Calculated properties

Ni$_{3}$Pt$_{4}$W$_{2}$ in C2/m (+2.4% uniaxial strain along [100], other dimensions held) was studied in optB86b-vdW, where its density of electronic states g(E) within roughly 0.2 eV on either side of the Fermi level equals 0.490 states/eV per atom.
Within HSE06+D3(BJ), Ga$_{2}$NiS$_{4}$ in C2/m is found to have a net magnetic moment μ of 0.00 μB per atom.
Within r²SCAN, Pt4AgPdGe2 in Cm is found to have a density of electronic states g(E) within roughly 0.2 eV on either side of the Fermi level of 0.353 states/eV per atom.
Within HSE, WTa$_{7}$ in R$\bar{3}$m is found to have a theoretical electronic band gap of 0.00 eV.
PtCo$_{2}$W in P4/mmm was studied in SevenNet-0 (machine-learned potential) (remark: without LO-TO splitting), where its maximum zone-center phonon frequency (no LO-TO splitting) equals 206 cm-1.
PbTiTeO6 in P-6c2 was studied in r²SCAN, where its theoretical smallest valence-to-conduction band gap at the same k-point equals 1.980 eV.
Within r²SCAN, stillwellite-type PbBPO$_{5}$ (-1.2% biaxial strain in the (10-10) plane) is found to have a median of the optical transition energies of 10.38 eV, an E$_{strained}$ − E$_{unstrained}$ of 2.695 meV/atom and a mean in-plane normal stress in the tension-positive convention of -2.626 GPa.
Ag$_{2}$SiSe$_{3}$ in Cc was studied in GGA-PBEsol, where its atomic volume equals 22.8 Å³/atom.
Cu$_{2}$Pt$_{2}$Co in P$\bar{3}$m1 (+2.4% uniaxial strain along [0001], other dimensions held) was studied in PET-OMat-S (machine-learned potential), where its E$_{strained}$ − E$_{unstrained}$ equals 6.884 meV/atom and its σ (uniaxial, tension positive) equals 6.613 GPa.
Within r²SCAN, HgMgTe$_{2}$ in Pmn2$_{1}$ is found to have a formation enthalpy of -0.61 eV per atom.
CoAl$_{2}$Ru$_{2}$ in R3m (on the lattice of Ru2Rh2Co) was studied in r²SCAN, where its density of electronic states g(E) within roughly 0.2 eV on either side of the Fermi level equals 0.660 states/eV per atom, its DOS spin polarization near E$_{F}$ equals -8.83 % and its maximum spin magnetic moment on a single atom equals 1.599 μB.
CoIr$_{2}$W in Amm2 was studied in vdW-DF2, where its density of electronic states g(E) within roughly 0.2 eV on either side of the Fermi level equals 0.678 states/eV per atom, its DOS spin polarization near E$_{F}$ equals 5.42 % and its maximum spin magnetic moment on a single atom equals 0.692 μB.